Sc3Ir2Sn3 (P-62m) by PET-OMat-S (machine-learned potential) => softest optical mode frequency at q = 0 (negative if unstable) 86.53 cm^-1
Y2SiS (No. 123) by HSEsol => softest optical mode frequency at q = 0 (negative if unstable) 113.4 cm^-1
Zr4PtCu (No. 97) by PBEsol => softest optical mode frequency at q = 0 (negative if unstable) 105.1 cm^-1, basal-plane resistivity due to electron-phonon scattering at room temperature 72.90 μΩ-cm, c-axis electron-phonon resistivity at room temperature 49.05 μΩ-cm, λ 0.559, 300 K electron mean free path 2.425 nm
TiW4 (No. 166) by PBEsol => softest optical mode frequency at q = 0 (negative if unstable) 158.3 cm^-1
InCl2Br (No. 12), +1.5% shear strain between [010] and [001] by PET-OMat-S+D3(BJ) (machine-learned potential) => softest optical mode frequency at q = 0 (negative if unstable) 53.21 cm^-1
ordered AlP0.5Sb0.5 (No. 26), +2.4% uniaxial strain along [001] by r²SCAN => softest optical mode frequency at q = 0 (negative if unstable) 60.22 cm^-1
TaNb6Au (No. 200) by HSE06 => softest optical mode frequency at q = 0 (negative if unstable) 99.50 cm^-1
PoAlGaTe4 (No. 82) by r²SCAN => softest optical mode frequency at q = 0 (negative if unstable) 64.56 cm^-1, average ε∞ 10.42, orientationally averaged refractive index in the long-wavelength limit 3.228
W3Mn (No. 65) by HSE06 (remark: doubtful) => softest optical mode frequency at q = 0 (negative if unstable) 79.46 cm^-1
Hf3TaO (No. 221), +4.5% uniaxial strain along [110] by PET-OMat-S (machine-learned potential) => softest optical mode frequency at q = 0 (negative if unstable) 88.67 cm^-1
KTaAs2 (I-42d), +1.6% biaxial strain in the (001) plane by HSE06 => softest optical mode frequency at q = 0 (negative if unstable) 24.94 cm^-1
BaPdTe (F-43m), on the lattice of CaPdTe by r²SCAN => softest optical mode frequency at q = 0 (negative if unstable) 110.8 cm^-1